Q: What does LAK on r2SCAN geometries give for an O atom (bonded to 2 In and 2 Zn; 3.43 Å from the defect) at an O vacancy (charge +2; the missing O was bonded to 2 In and 1 Zn; nearest metals Zn at 2.2 Å, In at 2.3 Å, In at 2.7 Å, Zn at 3.2 Å and In at 3.3 Å) in amorphous In-Ga-Zn oxide (In:Ga:Zn = 5:1:3) (remark: such values missed their lab check; a learned potential made the glass; the sign means little, as η is near 1)?
A: The quadrupole coupling C_Q of ¹⁷O is -1.87 MHz.

Task: estimate the HSE06 on r2SCAN geometries result for an O atom (bonded to 4 In; 3.24 Å from the defect) at an O vacancy (charge +2; the missing O was bonded to 3 In and 1 Ga; nearest metals In at 2.4 Å, In at 2.4 Å, In at 2.7 Å, Ga at 3.0 Å and Ga at 3.5 Å) in a-In-Ga-O (cation ratio In:Ga = 3:1) (remark: such values missed their lab check; a learned potential made the glass; includes a lasting rearrangement of the glass).
Answer: quadrupole coupling C_Q of ¹⁷O -2.18 MHz

Task: estimate the LAK on r2SCAN geometries result for an O atom (bonded to 3 In and 1 Zn at 1.96 to 2.27 Å) in amorphous In-Ga-Zn oxide (In:Ga:Zn = 2:1:1) (defect-free, quenched sample 7) (remark: such values missed their lab check; a learned potential made the glass).
Answer: quadrupole coupling C_Q of ¹⁷O 2.01 MHz

Task: estimate the LAK on r2SCAN geometries result for an O atom (bonded to 2 In and 2 Zn; 2.92 Å from the defect) at an O vacancy holding one H (charge +1; as H on metal; the missing O was bonded to 2 In and 2 Zn; nearest metals In at 1.9 Å, Zn at 1.9 Å, In at 2.4 Å, Zn at 2.4 Å and Zn at 3.7 Å) in In-Ga-Zn oxide (amorphous, 2:1:3 metal atomic ratio) (remark: such values missed their lab check; a learned potential made the glass).
Answer: quadrupole coupling C_Q of ¹⁷O -3.29 MHz

Q: What does HSE06 on r2SCAN geometries give for an O atom (neighbours Ga at 1.84 Å (which has 4 O), Ga at 1.93 Å (6 O), Ga at 1.93 Å (5 O); 3.26 Å from the defect) at an O vacancy (charge 0; the missing O was bonded to 1 In and 3 Ga; nearest metals Ga at 1.3 Å, In at 2.2 Å, Ga at 2.4 Å, Ga at 3.0 Å and In at 3.5 Å) in a-In-Ga-O (cation ratio In:Ga = 1:5) (remark: such values missed their lab check; a learned potential made the glass; the sign means little, as η is near 1)?
A: The quadrupole coupling C_Q of ¹⁷O is -4.52 MHz and the field-gradient asymmetry η is 0.95.

Task: estimate the LAK on r2SCAN geometries result for an O atom (bonded to 3 In; 3.01 Å from the defect) at an O vacancy (charge 0; the missing O was bonded to 4 In; nearest metals In at 1.6 Å, In at 2.1 Å, In at 2.1 Å and In at 2.7 Å) in amorphous In2O3 (remark: such values missed their lab check; a learned potential made the glass; it may ionize in a larger cell).
Answer: quadrupole coupling C_Q of ¹⁷O 3.53 MHz

Task: estimate the DFT-r2SCAN result for an O atom (bonded to 2 In and 1 Ga at 1.82 to 2.11 Å) in amorphous In-Ga-Zn oxide (In:Ga:Zn = 2:1:2) (defect-free, quenched sample 4) (remark: such values missed their lab check; a learned potential made the glass).
Answer: quadrupole coupling C_Q of ¹⁷O 4.81 MHz and field-gradient asymmetry η 0.22

Q: What does LAK on r2SCAN geometries give for an O atom (neighbours Zn at 2.05 Å (which has 4 O), In at 2.10 Å (5 O), In at 2.30 Å (6 O), In at 2.35 Å (6 O); 3.59 Å from the defect) at interstitial H (charge -1; as H on metal; nearest metals Zn at 1.6 Å, Zn at 1.7 Å, In at 3.0 Å, Zn at 3.3 Å and In at 3.4 Å) in a-In-Zn-O (cation ratio In:Zn = 2:1) (remark: such values missed their lab check; a learned potential made the glass; usually not the lowest form at this charge)?
A: The quadrupole coupling C_Q of ¹⁷O is -4.17 MHz and the field-gradient asymmetry η is 0.46.

Task: estimate the HSE06 on r2SCAN geometries result for an O atom (bonded to 3 Ga; 3.72 Å from the defect) at interstitial H (charge -1; as a hydroxyl; nearest metals Ga at 2.4 Å, Ga at 2.4 Å, Ga at 2.8 Å, Ga at 3.2 Å and Ga at 3.4 Å) in amorphous Ga2O3 (remark: such values missed their lab check; a learned potential made the glass; metals trap two of the electrons, and in HSE06 such forms are almost never as stable as charge +1; includes a lasting rearrangement of the glass; the sign means little, as η is near 1).
Answer: quadrupole coupling C_Q of ¹⁷O 2.96 MHz

Q: What does LAK on r2SCAN geometries give for an O atom (bonded to 1 In and 3 Zn at 1.94 to 2.29 Å) in a-In-Zn-O (cation ratio In:Zn = 1:1) (no defects, quench #1) (remark: such values missed their lab check; a learned potential made the glass)?
A: The quadrupole coupling C_Q of ¹⁷O is -2.11 MHz.

Task: estimate the LAK on r2SCAN geometries result for an O atom (bonded to 1 In, 1 Ga and 1 Zn at 1.80 to 2.17 Å) (the lower in coupling of 2 such) in low-density amorphous InGaZnO4 (5.24 g/cm³) (no defects, quench #6) (remark: such values missed their lab check; a learned potential made the glass; the sign means little, as η is near 1).
Answer: quadrupole coupling C_Q of ¹⁷O 4.11 MHz

Q: What does LAK on r2SCAN geometries give for an O atom (bonded to 1 In, 1 Ga and 2 Zn at 1.89 to 2.20 Å) in In-Ga-Zn oxide (amorphous, 1:2:1 metal atomic ratio) (no defects, quench #1) (remark: such values missed their lab check; a learned potential made the glass)?
A: The quadrupole coupling C_Q of ¹⁷O is -2.61 MHz.

Q: What does LAK on r2SCAN geometries give for an O atom (neighbours Ga at 1.87 Å (which has 4 O), Zn at 1.92 Å (4 O), Zn at 2.05 Å (4 O), In at 2.27 Å (6 O); 3.22 Å from the defect) at interstitial H (charge -1; as H on metal; nearest metals Ga at 1.5 Å, In at 2.3 Å, Zn at 2.5 Å, Zn at 2.5 Å and Zn at 3.1 Å) in In-Ga-Zn oxide (amorphous, 1:1:4 metal atomic ratio) (remark: such values missed their lab check; a learned potential made the glass; usually not the lowest form at this charge; includes a lasting rearrangement of the glass)?
A: The quadrupole coupling C_Q of ¹⁷O is 2.11 MHz and the field-gradient asymmetry η is 0.50.

Task: estimate the LAK on r2SCAN geometries result for an O atom (bonded to 2 In, 1 Ga and 1 Zn; 2.92 Å from the defect) at interstitial H (charge -1; as a hydroxyl; nearest metals In at 2.7 Å, In at 2.8 Å, In at 2.8 Å, Ga at 2.9 Å and Zn at 3.3 Å) in In-Ga-Zn oxide (amorphous, 3:1:2 metal atomic ratio) (remark: such values missed their lab check; a learned potential made the glass; it may ionize in a larger cell; metals trap two of the electrons, and in HSE06 such forms are almost never as stable as charge +1).
Answer: quadrupole coupling C_Q of ¹⁷O -2.32 MHz

Task: estimate the HSE06 on r2SCAN geometries result for an O atom (bonded to 1 In and 2 Ga; 3.00 Å from the defect) at interstitial H (charge -1; as H on metal; nearest metals Zn at 1.7 Å, Ga at 1.7 Å, Ga at 3.1 Å, Ga at 3.4 Å and Zn at 3.5 Å) in In-Ga-Zn oxide (amorphous, 2:2:1 metal atomic ratio) (remark: such values missed their lab check; a learned potential made the glass; usually not the lowest form at this charge).
Answer: quadrupole coupling C_Q of ¹⁷O 5.58 MHz

Task: estimate the HSE06 on r2SCAN geometries result for an O atom (bonded to 2 In and 2 Zn; 3.02 Å from the defect) at an O vacancy (charge 0; the missing O was bonded to 2 In and 2 Zn; nearest metals In at 1.7 Å, Zn at 2.3 Å, In at 2.5 Å, Zn at 2.6 Å and Zn at 3.1 Å) in a-In-Zn-O (cation ratio In:Zn = 1:3) (remark: such values missed their lab check; a learned potential made the glass; it may ionize in a larger cell; includes a lasting rearrangement of the glass).
Answer: quadrupole coupling C_Q of ¹⁷O 1.82 MHz